DFT results

AsGa4NP2 [R3m]
functional: DFT (PBEsol)
density of states within about 0.2 eV of the Fermi level: 0.062 states/eV per atom

Ce3In [Pm-3m], (110) plane strained biaxially by +1.5%
functional: DFT (PBEsol)
density of states within about 0.2 eV of the Fermi level: 3.323 states/eV per atom
mean Fermi velocity: 1.204 10⁵ m/s
spin polarisation near the Fermi level: 37.65 %
largest spin moment on one atom: 0.662 μB
energy relative to the unstrained cell: 3.107 meV/atom
mean in-plane stress, positive in tension: 1.609 GPa

As4CsFe4Rb [C2/m], collinear AFM, moments changing sign from one (110) plane to the next
functional: SCAN
density of states within about 0.2 eV of the Fermi level: 0.332 states/eV per atom
largest spin moment on one atom: 2.559 μB

CCo3Fe3Ga2 [P4mm], 4.5 GPa
functional: DFT (PBEsol)
density of states within about 0.2 eV of the Fermi level: 0.736 states/eV per atom
spin polarisation near the Fermi level: -64.53 %
largest spin moment on one atom: 2.365 μB

C15 MgZn2 [Fd-3m]
functional: DFT (PBEsol)
density of states within about 0.2 eV of the Fermi level: 0.234 states/eV per atom

Ag3As (trisilver arsenide) [Pmm2], (001) plane strained biaxially by +1%
functional: r2SCAN meta-GGA
density of states within about 0.2 eV of the Fermi level: 0.300 states/eV per atom
mean Fermi velocity: 7.460 10⁵ m/s
energy relative to the unstrained cell: 1.025 meV/atom
mean in-plane stress, positive in tension: 0.887 GPa

γ′-Co3W
functional: optB88-vdW
density of states within about 0.2 eV of the Fermi level: 0.705 states/eV per atom
mean Fermi velocity: 2.366 10⁵ m/s
spin polarisation near the Fermi level: -13.55 %
shear modulus (Hill average): 150.6 GPa
Young's modulus (Hill average): 382.8 GPa
elastic constant C11: 423.9 GPa

GeSi3Ti2V2 [Pm]
functional: rSCAN
density of states within about 0.2 eV of the Fermi level: 0.643 states/eV per atom